Simulation summary

Ba4Zr3TiO12 (space group Im-3m) by r2SCAN+rVV10 -> energy of formation -3.61 eV per atom
KBa7W8O32 (space group I-4) by r2SCAN -> energy of formation -2.75 eV per atom
TlV3O8 (space group P21/m) by HSE06 -> energy of formation -2.21 eV per atom
ScFe2BC (space group Cmcm) by r2SCAN -> energy of formation -0.35 eV per atom